First-principles data

crystal & space group & system & theory & remark & result \\
\hline
a-Al$_2$O$_3$ on a-InGa$_3$Zn$_2$O$_8$ & - & O vacancy with added N (charge -1; 5.4 Å into the amorphous Al2O3 from the interface; nearest its centre are N at 0.0 Å, Al at 1.8 Å and Al at 2.0 Å) in a stack & PBEsol on HSE06 geometries & atoms' shifts narrowly missed their lab check; one small model of the interface; includes a wider rearrangement of the stack & initial-state O 1s binding-energy shift caused by the defect (one atom 3.2 Å from the defect's centre) -0.12 eV; initial-state O 1s binding-energy shift caused by the defect (one atom 3.3 Å from the defect's centre) -0.20 eV; initial-state O 1s binding-energy shift caused by the defect (one atom 3.4 Å from the defect's centre) 0.15 eV \\
Al(CH$_3$)$_3$ adsorbate on the Al termination of θ-CuAl$_2$(001) with an existing iodine adlayer of 6.8 atoms nm⁻² & - & A = 1.46 nm² & rev-vdW-DF2 & the surface itself rearranges & net Bader charge on the adsorbate -0.04 e; work function change on adsorption 0.26 eV; highest harmonic wavenumber of the adsorbate 3000 cm-1 \\
amorphous oxide of Ga and Zn in the atomic ratio 1:2 & - & Zn atom (bonded to 4 O at 1.92 to 2.22 Å), quenched structure 6, no defects & LAK on r²SCAN geometries & such values missed their lab check; a learned potential made the glass & quadrupole coupling C_Q of ⁶⁷Zn 26.5 MHz \\
N on Si's site near the interface of SiO2 on Si(001) (model 3) & - & 3.9 Å into the Si from interface 1 & r²SCAN & one site in one model; one charge is only metastable; the same calculation in HSE06 missed its lab check & transition level above valence band of Si (+1/0) -0.29 eV \\
hexagonal Zr & P6$_3$/mmc, no. 194 & Ir$_\text{i}$ center & r²SCAN & - & magnetic moment of Ir 0 μB; relaxation volume 20.9 Å³; shortest Ir-Zr distance 2.54 Å \\
elementary step SiH$_3$Cl* → SiH$_3$* + Cl* on NbSi$_2$(10$\bar{1}$2) (Si termination) with N(CH$_3$)$_2$ pre-adsorbed at 3.9 per nm² & - & A = 1.53 nm² & r²SCAN+rVV10//rev-vdW-DF2 & the same calculation in rev-vdW-DF2 missed its lab check on clean surfaces' barriers; the surface itself rearranges; the layer rearranges into a higher form than its reference, and a lower one may exist; only an estimate, as no saddle converged & reverse activation barrier from the separately adsorbed products 0.98 eV \\
cubic TaC & Fm$\bar{3}$m, no. 225 & tensile loading in the [111] direction, uniaxial stress state & r²SCAN & - & true tensile stress (at 1% tensile strain) 4.81 GPa; true tensile stress (at 2.5% tensile strain) 11.9 GPa; true tensile stress (at 5% tensile strain) 23.5 GPa; true tensile stress (at 7.5% tensile strain) 33.8 GPa; true tensile stress (at 10% tensile strain) 43.5 GPa \\
amorphous oxide of Ga and Zn in the atomic ratio 1:5 & - & Ga atom (bonded to 4 O; 3.97 Å from the defect) at interstitial H (charge -1; as H on metal; nearest metals Zn at 1.7 Å, Zn at 1.8 Å, Zn at 2.8 Å, Zn at 3.3 Å and Zn at 3.4 Å) & LAK on r²SCAN geometries & such values missed their lab check; a learned potential made the glass; usually not the lowest form at this charge & quadrupole coupling C_Q of ⁷¹Ga 13.0 MHz \\
amorphous oxide of In and Ga in the atomic ratio 2:1 & - & In atom (bonded to 6 O; 3.85 Å from the defect) at an O vacancy with one H 2.6 Å away (charge -1; as H on metal; the missing O was bonded to 3 In and 1 Ga; the metals nearest to the vacant site are In at 1.7 Å, Ga at 2.2 Å, In at 2.2 Å, Ga at 2.5 Å and Ga at 3.5 Å) & LAK on r²SCAN geometries & such values missed their lab check, which had only other elements; a learned potential made the glass; metals trap two of the electrons, and in HSE06 such forms are almost never as stable as charge +1 & quadrupole coupling C_Q of ¹¹⁵In 117 MHz \\
reaction AlI3* → AlI2* + I* on Al-terminated γ-TiAl(110) precovered with 4.4 N(CH3)2 per nm² & - & A = 1.37 nm² & RPBE//rev-vdW-DF2 & the saddle has no imaginary mode on a rigid slab; the layer rearranges into a higher form than its reference, and a lower one may exist; any barrier to entering the layer is left out & energy of the transition state relative to the gas-phase reactant 2.43 eV \\
Ru & P63/mmc & cleavage through a sheet of Se on Ru sites in the (0001) plane, 3.95 Se per nm² or 1 per 4 primitive cells of the plane, neutral cell, cut between atomic planes 2.13 Å apart & r²SCAN & - & traction (at a rigid opening of 2.2 Å) 5.77 GPa \\
rutile SnO$_2$ & P4$_2$/mnm, no. 136 & Hg$_\text{Sn}$ center, charge -1, spin 1/2, about C2h symmetry, nucleus: O with 3 Sn at 2.05 to 2.08 Å, 4.69 Å from the atom with the most spin, mean of 2 alike & HSE & - & principal ¹⁷O hyperfine value (smallest in size) -5.41 MHz; principal ¹⁷O hyperfine value (middle in size) -5.43 MHz; principal ¹⁷O hyperfine value (largest in size) -14.9 MHz; core-polarization part of the isotropic ¹⁷O hyperfine coupling 2.45 MHz \\
amorphous InGaZnO$_4$ cooled from the melt at 3 K/ps & - & O atom (bonded to 1 Ga and 3 Zn at 1.82 to 2.11 Å), quenched structure 6, no defects & r²SCAN with semicore states & such values missed their lab check; a learned potential made the glass; the sign means little, as η is near 1 & quadrupole coupling C_Q of ¹⁷O -2.43 MHz \\
interstitial H in amorphous Sn-Zn oxide (Sn:Zn = 2:1) & - & Fermi level at the conduction band minimum, against ½H2 & DD-PBE0 & a learned potential made the glass; not checked against measurements & standard deviation over sites of the formation energy (charge +1) 0.17 eV; standard deviation over sites of the formation energy (charge -1, counting only the hydride at -1) 0.31 eV \\
the aqueous oxidation of the Ge-Si bond of GeH2-Si on an edge of a ten-atom cage cut from silicon and capped with H, as on a (100) face, with Si elsewhere (a cluster model of SiGe) by H2O2 & - & 3 further explicit waters, etchant at 1 mol/L, multistep oxidation & ωB97M-V/C-PCM//B3LYP-D4 & this method missed its lab check; the change with temperature is unreliable; ωB97M-V's barriers for Ge and SiGe are far above those from measured etch rates & log10 of the Eyring rate per bond in s⁻¹ (80 °C, 1 mol/L of etchant) -10.0 \\
reaction Ti(CH$_3$)Cl$_3$* → TiCl$_3$* + CH$_3$* on Si-terminated C54-TiSi$_2$(111) precovered with 5.9 I per nm² & - & A = 1.36 nm² & harmonic transition-state theory on r²SCAN+rVV10//rev-vdW-DF2 & the same calculation in rev-vdW-DF2 missed its lab check on clean surfaces' barriers; an adsorbed state may be short-lived; the layer has a lower arrangement that the search missed; only an estimate, as no saddle converged; may be too fast, as any rise to the separated fragments isn't counted & log10 of the forward rate constant in s⁻¹ (200 °C) 5.9; log10 of the forward rate constant in s⁻¹ (300 °C) 6.8; log10 of the forward rate constant in s⁻¹ (400 °C) 7.4 \\